a shorted capacitor of polar (Pca21) HfO2 (111) between Rh(111) electrodes, 6 cation planes thick, fcc Rh strained to fit the film, abrupt single-domain model, polarization counted from cubic fluorite by LDA on r2SCAN+rVV10 geometries (remark: not checked against measurements) => out-of-plane electric field in the film (negative if it opposes the polarization) 0.6 MV/cm
SrRuO3/t-BaTiO3 (P4mm)/SrRuO3 (001) junction with RuO2-terminated electrodes at zero bias (short circuit), 17 cation planes thick, ending in BaO, at -2% biaxial strain, cubic perovskite SrRuO3 strained to fit the film, abrupt single-domain model by RPBE on r2SCAN+rVV10 geometries (remark: not checked against measurements; sensitive to spin; carriers spilled into the film in r2SCAN+rVV10, so barriers and fields reflect a pinned band edge, not the interface) => out-of-plane electric field in the film (negative if it opposes the polarization) -3.7 MV/cm
wurtzite-phase AlN(0001) layer between two molybdenum (110) contacts held at the same potential, 12 cation planes thick, bcc Mo strained to fit the film, abrupt single-domain model by TASK on r2SCAN+rVV10 geometries (remark: not checked against measurements) => out-of-plane electric field in the film (negative if it opposes the polarization) 2.5 MV/cm
shorted FeCAP made of (001)-oriented Pca21 Hf0.5Zr0.5O2 and W(110) electrodes, 8 cation planes thick, ordered alloy, at -2% biaxial strain, bcc W strained to fit the film, abrupt single-domain model, polarization counted from cubic fluorite by PBEsol on r2SCAN+rVV10 geometries (remark: not checked against measurements) => out-of-plane electric field in the film (negative if it opposes the polarization) 1.1 MV/cm